Simulation summary

monoclinic CoCrSi2 [P21] by DFT (r2SCAN) => magnetization 0.21 T, degree of spin polarisation at the Fermi energy -37 %
tetragonal LaPt3Sn [P4mm] by DFT (r2SCAN) => unscreened Drude ħω_p 4.16 eV, smallest eigenvalue of the unscreened plasma frequency tensor 4.09 eV, first (lowest) plasmon energy 12.17 eV, LSPR quality factor −ε′/ε″ (λ = 633 nm) 0.06, solar absorptance of an opaque sample 44 %, visible light transmittance of a 10 nm film 24 %
tetragonal FeNi14Sb [P4/mmm] by DFT (r2SCAN) => Fe 3d electron count per atom (filled states) 6.5, centroid of the occupied Fe 3d PDOS (E_F = 0) -3.68 eV, Ni 3d electron count per atom (filled states) 8.8, centroid of the occupied Ni 3d PDOS (E_F = 0) -2.30 eV, Sb 5s electron count per atom (filled states) 1.6, centroid of the occupied Sb 5s PDOS (E_F = 0) -11.37 eV
Li8NpO6 [R-3] by r2SCAN+U => magnitude of m_s(Np) with SOC 2.48 Bohr magnetons, total spin magnetic moment with spin-orbit coupling 2.87 μB per formula unit
tetragonal Eu2MgO6W [I4/m] by DFT (r2SCAN) => conduction-band effective mass 1.90 m_e
orthorhombic Au5Cu [Cmmm] by DFT (r2SCAN) => average volume per atom 16.6 Å³ per atom
orthorhombic Ni2TaZr3 [Fmm2] by DFT (r2SCAN) => elastic stiffness constant C11 204 GPa, elastic stiffness constant C12 111 GPa, elastic stiffness constant C13 100 GPa, elastic stiffness constant C22 185 GPa, elastic stiffness constant C23 161 GPa, elastic stiffness constant C33 189 GPa
monoclinic CeO6PaSr2 [P21/c] by DFT (r2SCAN) => shortest Pa–O distance 2.17 Å, shortest Ce–O distance 2.37 Å, shortest Sr–O distance 2.50 Å